| formula | symmetry | theory | result |
|---|---|---|---|
| RbCaLaCl6 | P-31c | r2SCAN + spin-orbit coupling | r²SCAN bandgap including SOC 5.22 eV |
| Ca4ScHf3As8 | R-3m | DFT (r2SCAN) | calculated bandgap energy 0.00 eV |